Simulation summary

We ran DFT-LDA on a (110)-oriented surface of beryllium zinc sulfide BeZnS2 (I-42d, No. 122) (slab thickness = 7.2 Å) (remark: doubtful: it includes the strain energy of another functional's geometry) and found that its surface energy is 0.87 J/m2.